DFT results

| Crystal | System | Theory | Remark | Result |
|---|---|---|---|---|
| gaseous NbCl5 | name: niobium pentachloride | ωB97M-V//ωB97X-D3(BJ) | not checked against measurements | vertical ionization energy 11.31 eV; adiabatic ionization energy 10.20 eV; vertical electron affinity 3.06 eV; adiabatic electron affinity 3.42 eV; anion vertical detachment energy 3.63 eV |
| gaseous TiCl4(PMe3) | name: tetrachloro(trimethylphosphine)titanium | ωB97M-V//ωB97X-D3(BJ) | not checked against measurements | vertical ionization energy 9.24 eV; adiabatic ionization energy 8.28 eV; vertical electron affinity 2.27 eV |
| gaseous ZrCl2(OMe)2 | name: dichlorodimethoxozirconium | PBE0-D3(BJ)//ωB97X-D3(BJ) | not checked against measurements | vertical ionization energy 10.23 eV; adiabatic ionization energy 9.81 eV; adiabatic electron affinity 0.44 eV; anion vertical detachment energy 1.69 eV |
| gaseous Hf(MeCp)2 | name: bis(methylcyclopentadienyl)hafnium | ωB97M-V//ωB97X-D3(BJ) | not checked against measurements; a ground state's spin is unsure | vertical ionization energy 5.22 eV; adiabatic ionization energy 5.05 eV; vertical electron affinity 0.03 eV |
| gaseous POI | name: iodooxophosphorus | PBE0-D3(BJ)//ωB97X-D3(BJ) | not checked against measurements | vertical ionization energy 9.97 eV; adiabatic ionization energy 9.71 eV; vertical electron affinity 1.53 eV; adiabatic electron affinity 1.84 eV; anion vertical detachment energy 2.04 eV |
| gaseous SnMe(OMe)2 | name: dimethoxo(methyl)tin | ωB97M-V//ωB97X-D3(BJ) | not checked against measurements | vertical ionization energy 7.98 eV; adiabatic ionization energy 7.01 eV; vertical electron affinity 1.75 eV; adiabatic electron affinity 2.45 eV; anion vertical detachment energy 2.92 eV |
| gaseous AuMe | name: methylgold | B2GP-PLYP-D3(BJ)//ωB97X-D3(BJ) | not checked against measurements | vertical ionization energy 9.54 eV; adiabatic ionization energy 9.47 eV; vertical electron affinity 0.47 eV; adiabatic electron affinity 0.54 eV; anion vertical detachment energy 0.64 eV |
| gaseous WSCl3 | name: trichlorosulfidotungsten | PBE0-D3(BJ)//ωB97X-D3(BJ) | not checked against measurements | vertical ionization energy 8.00 eV; adiabatic ionization energy 7.68 eV; vertical electron affinity 2.22 eV; adiabatic electron affinity 2.47 eV; anion vertical detachment energy 2.74 eV |
| gaseous Co(C2Me2)(CO)(NO) | name: (2-butyne)(carbonyl)(nitrosyl)cobalt | r2SCAN-D4//ωB97X-D3(BJ) | not checked against measurements | vertical ionization energy 7.44 eV; adiabatic ionization energy 7.68 eV |
| gaseous FeCp(NH2) | name: amido(cyclopentadienyl)iron | r2SCAN-D4//ωB97X-D3(BJ) | not checked against measurements | vertical ionization energy 7.07 eV; vertical electron affinity 0.51 eV; adiabatic electron affinity 0.60 eV; anion vertical detachment energy 0.77 eV |
| gaseous SbHF | name: fluorohydridoantimony | r2SCAN-D4//ωB97X-D3(BJ) | not checked against measurements | vertical ionization energy 8.84 eV; adiabatic ionization energy 8.80 eV; vertical electron affinity 1.21 eV; adiabatic electron affinity 1.30 eV; anion vertical detachment energy 1.34 eV |
| gaseous IrF(CO)2 | name: dicarbonylfluoroiridium | CCSD(T)//ωB97X-D3(BJ) | not checked against measurements | vertical ionization energy 9.92 eV; adiabatic ionization energy 9.73 eV; vertical electron affinity 1.29 eV; adiabatic electron affinity 1.85 eV; anion vertical detachment energy 2.39 eV |
| gaseous RuHCl2 | name: dichlorohydridoruthenium | r2SCAN-D4//ωB97X-D3(BJ) | not checked against measurements | vertical ionization energy 9.66 eV; adiabatic ionization energy 9.45 eV; vertical electron affinity 2.21 eV; adiabatic electron affinity 2.33 eV; anion vertical detachment energy 2.49 eV |
| gaseous PbS2 | name: lead disulfide | B2GP-PLYP-D3(BJ)//ωB97X-D3(BJ) | not checked against measurements; spin-contaminated | vertical ionization energy 9.44 eV |
| gaseous InCl(OH2) | name: aquachloroindium | r2SCAN-D4//ωB97X-D3(BJ) | not checked against measurements | vertical ionization energy 9.02 eV; adiabatic ionization energy 8.46 eV; vertical electron affinity 0.23 eV; adiabatic electron affinity (the anion is in loosely held pieces) 0.61 eV; anion vertical detachment energy (the anion is in loosely held pieces) 1.06 eV |
| gaseous Sc(OH) | name: hydroxoscandium | PBE0-D3(BJ)//ωB97X-D3(BJ) | not checked against measurements; not a one-electron transition, so may not be a spectrum's first strong band | vertical ionization energy 6.08 eV |
| gaseous Zr(CF3)(OMe)3 | name: trimethoxo(trifluoromethyl)zirconium | ωB97M-V//ωB97X-D3(BJ) | not checked against measurements | vertical ionization energy 9.97 eV; adiabatic ionization energy (the cation is rearranged) 8.61 eV; adiabatic electron affinity 0.29 eV; anion vertical detachment energy 1.34 eV |
| gaseous ZnMeCl | name: chloro(methyl)zinc | ωB97M-V//ωB97X-D3(BJ) | - | vertical ionization energy 11.00 eV |
| gaseous Ru(CO)4(PMe3) | name: tetracarbonyl(trimethylphosphine)ruthenium | r2SCAN-D4//ωB97X-D3(BJ) | not checked against measurements | vertical ionization energy 7.73 eV; adiabatic ionization energy 6.84 eV |
| gaseous 1,2,4,5-C6H2F4 | name: 1,2,4,5-tetrafluorobenzene | PBE0-D3(BJ)//ωB97X-D3(BJ) | - | vertical ionization energy 9.42 eV; adiabatic ionization energy 9.05 eV |
| gaseous Cu(OH)2 | name: dihydroxocopper | r2SCAN-D4//ωB97X-D3(BJ) | not checked against measurements | vertical ionization energy 10.32 eV; adiabatic ionization energy 10.00 eV |
| gaseous Si3Cl8 | name: octachlorotrisilane | B2GP-PLYP-D3(BJ)//ωB97X-D3(BJ) | - | vertical ionization energy 9.90 eV; adiabatic ionization energy 9.36 eV; adiabatic electron affinity 1.51 eV |
| gaseous Ru(CO)(CNMe) | name: carbonyl(methyl isocyanide)ruthenium | PBE0-D3(BJ)//ωB97X-D3(BJ) | not checked against measurements; a ground state's spin is unsure | vertical ionization energy 6.64 eV; adiabatic ionization energy 6.34 eV; vertical electron affinity 0.53 eV; adiabatic electron affinity 0.93 eV |
| gaseous SnCl(NMe2)2 | name: chlorobis(dimethylamido)tin | B2GP-PLYP-D3(BJ)//ωB97X-D3(BJ) | not checked against measurements | vertical ionization energy 7.44 eV; vertical electron affinity 2.02 eV; adiabatic electron affinity 2.69 eV; anion vertical detachment energy 3.29 eV |